{"formula": "GaAs(110) slab with 2.2 HCl per nm² adsorbed on its originally bare surface", "case": "removal of one surface atom as AsCl3(g), 1.35 nm² cell", "xc": "r²SCAN+rVV10", "remark": "not checked against measurements; an upper bound", "energy required for removal at the least strongly held site found, any ligands being taken from the surface [eV]": 6.32}
{"formula": "F⁻ attack on a SnF3-OSn(OH)3 cluster representing SnO2 with Sn–O bond rupture in aqueous medium", "case": "3 further explicit waters, etchant at 1 mol/L, a path on which the metal first binds the new group", "xc": "ωB97M-V/C-PCM//B3LYP-D4", "remark": "this method missed its lab check; no saddle was found, so a constrained structure stands in for it; includes the metal's uptake of water; the metal may hold too few waters; forms with a further bridge, which can be much lower, were left out", "Gibbs free energy change ΔG on going from the separated reactants to the second TS (Sn–O scission) at 25 °C [kJ/mol]": -145.9}
{"formula": "vanadium nitride", "sg": "#187", "case": "Au diffusion by exchange with a vacancy, on V's site, paired with a vacancy of V", "xc": "r2SCAN", "remark": "not checked against measurements; a structure wasn't relaxed in its final electronic state; activation energies built on it missed their lab check", "in-plane migration barrier, (001) plane [eV]": 3.05, "upper bound on the barrier to 3D long-range migration, Em [eV]": 3.16, "highest saddle-point energy for solute jumps, relative to the most stable solute–vacancy pair [eV]": 2.46}
{"formula": "amorphous phase of In-Ga-Zn-O with 1:3:6 cation stoichiometry", "case": "Zn atom (bonded to 4 O; 2.66 Å from the defect) at an O vacancy holding two H (charge +2; as one H on metal and a hydroxyl; the missing O was bonded to 4 Zn; nearest metals Zn at 1.8 Å, Zn at 2.1 Å, Zn at 2.7 Å, Zn at 2.9 Å and Ga at 3.5 Å)", "xc": "r2SCAN", "remark": "such values missed their lab check; a learned potential made the glass", "nuclear quadrupole coupling constant C_Q of ⁶⁷Zn [MHz]": 17.1, "EFG asymmetry parameter η": 0.59}
{"formula": "ferroelectric orthorhombic hafnium oxide", "case": "Mg_Hf, net spin 0 μB at charge 0 and 1 μB at charge -1", "xc": "HISS + one-dimensional multiphonon theory with HSE06 coupling", "remark": "one charge is never the lowest (negative U); the carrier changes its orbital on the way; one vibration describes it poorly; other routes probably dominate; such values missed their lab check badly, and real capture can be far faster", "hole capture cross section by direct multiphonon emission at 300 K for the defect in charge state -1 [cm²]": 4e-22}
{"formula": "diamond cubic Si", "sg": "Fd-3m", "case": "In on Si's site next to interstitial Ni, charge 0, spin 1/2, about Cs symmetry", "xc": "r²SCAN on HSE06 geometries", "net unpaired spin on all indium atoms combined [electrons]": 0.10, "net unpaired spin on all nickel atoms combined [electrons]": 0.24, "net unpaired spin on all silicon atoms combined [electrons]": 0.66}
{"formula": "AlOs", "sg": "#221", "case": "In diffusion by exchange with a vacancy, on Al's site, paired with a vacancy of Al", "xc": "r2SCAN", "remark": "this method missed its lab check; an upper bound", "Ea for diffusion at constant cv [eV]": 3.77}
{"formula": "outward diffusion of N at the Si/Ti-terminated C54-TiSi2(131) surface", "case": "axes a < b < c, 1.4 N atoms/nm², from its most stable site up to 2.15 Å deep to that on the surface", "xc": "r²SCAN+rVV10 + harmonic transition-state theory on rescaled rev-vdW-DF2 geometries and vibrations", "remark": "not checked against measurements; almost no barrier, so only a formal rate", "base-10 logarithm of the rate constant in s⁻¹ at 200 °C": 13.0, "base-10 logarithm of the rate constant in s⁻¹ at 300 °C": 13.0, "base-10 logarithm of the rate constant in s⁻¹ at 400 °C": 13.0}